First-principles data

Crystal	System	Theory	Remark	Line resistance relative to a Cu line with a 1 nm liner, 10 nm wide trench	Line resistance relative to a Cu line with a 1 nm liner, 20 nm wide trench	Line resistance relative to a Cu line with a 1 nm liner, 50 nm wide trench
a polycrystalline MnP-type NiSi interconnect line with no liner	trench twice as deep as wide, 295 K, diffuse walls, grains as long as the conductor is wide	r2SCAN + a Boltzmann-Landauer line model	not checked against measurements; some of the line model's inputs missed their lab checks; the comparison may favor copper; the grain boundaries' resistance may not be converged; the grain boundaries' resistance may depend on the cell	3.15	4.05	4.80
polycrystalline fcc Ag interconnect line with a 1 nm nonconducting liner	trench AR 2, 295 K, non-specular walls, grains one line-width long	r2SCAN + a Boltzmann-Landauer line model	not checked against measurements; some of the line model's inputs missed their lab checks; the comparison may favor copper; the grain boundaries' resistance may not be converged; the grain boundaries' resistance may depend on the cell	1.16	1.15	1.12
polycrystalline CsCl-type RuAl interconnect line with no liner	trench AR 2, 295 K, non-specular walls, grains one line-width long	r2SCAN + a Boltzmann-Landauer line model	not checked against measurements; some of the line model's inputs missed their lab checks; the comparison may favor copper; the grain boundaries' resistance may not be converged; a grain boundary is taken without spin, though a magnetic state lies lower; another form of a grain boundary would change it	2.04	2.68	3.30
polycrystalline fluorite NiSi2 interconnect line with no liner	trench AR 2, 295 K, non-specular walls, grains one line-width long	r2SCAN + a Boltzmann-Landauer line model	not checked against measurements; some of the line model's inputs missed their lab checks; the comparison may favor copper; the grain boundaries' resistance may not be converged	4.87	6.06	6.77
polycrystalline θ-CuAl2 interconnect line with no liner	trench AR 2, 295 K, non-specular walls, grains one line-width long	r2SCAN + a Boltzmann-Landauer line model	not checked against measurements; some of the line model's inputs missed their lab checks; the comparison may favor copper; the grain boundaries' resistance may not be converged	1.61	2.13	2.64
a polycrystalline CsCl-type IrAl interconnect line with a 1 nm nonconducting liner	trench twice as deep as wide, 295 K, diffuse walls, grains as long as the conductor is wide	r2SCAN + a Boltzmann-Landauer line model	not checked against measurements; some of the line model's inputs missed their lab checks; the comparison may favor copper; the functionals differ widely on the bulk resistivity; the grain boundaries' resistance may not be converged	13.7	11.7	8.60